First-principles data

K$_2$Ti$_4$F$_{13}$ in Fmmm, orthorhombic by r²SCAN+U -> ΔH$_f$ -3.49 eV/atom
Mg$_3$Ag$_8$Ga$_5$ in Cmmm, orthorhombic by r2SCAN -> ΔH$_f$ -0.05 eV/atom
(SBr2)(POBr3) in P21/m by r²SCAN+D4 -> ΔH$_f$ -0.48 eV/atom
orthorhombic Bi$_2$Se$_3$ by r²SCAN+D4 -> ΔH$_f$ -0.43 eV/atom; vs lab value: Bi2Se3 (R-3m): formation enthalpy -139.95 kJ/mol
La$_2$I$_3$ in P$\bar{3}$m1, trigonal by r²SCAN+rVV10 -> ΔH$_f$ -1.41 eV/atom
LiGe$_2$ in F$\bar{4}$3m, cubic by r2SCAN -> ΔH$_f$ 0.05 eV/atom
CaZn$_2$Si$_2$ in I4/mmm, tetragonal by r2SCAN -> ΔH$_f$ -0.34 eV/atom
AgO in Pm$\bar{3}$n, cubic by r2SCAN -> ΔH$_f$ -0.12 eV/atom; vs lab value: AgO (P21/c): formation enthalpy -0.063 eV/atom (single crystal, 298 K)